ScMgZn11 (C2/m)
functional: r²SCAN
product of resistivity and electron mean free path along the least favourable axis: 21.9 ×10⁻¹⁶ Ω m²

Ti4Zn3Sn (Pmma)
functional: r²SCAN
average Bader volume per Ti atom: 12.6 Å3
average Bader volume per Zn atom: 18.4 Å3
average Bader volume per Sn atom: 25.1 Å3